Calculated properties

r2SCAN with half a core hole gives an O atom (neighbours Ga at 1.83 Å (which has 4 O), Ga at 1.87 Å (3 O), Zn at 1.90 Å (4 O); 3.48 Å from the defect) at an O vacancy (charge 0; the missing O was bonded to 3 In and 1 Ga; nearest metals In at 1.5 Å, Ga at 1.8 Å, In at 2.6 Å, In at 2.7 Å and Ga at 3.2 Å) in InGaZnO4 in a low-density amorphous state at 5.53 g/cm³ (remark: such values missed their lab check; a learned potential made the glass; includes a lasting rearrangement of the glass) an O K-edge absorption onset shift relative to the same atom without the defect of -0.22 eV and an O K-edge absorption centroid shift relative to the same atom without the defect of 0.12 eV.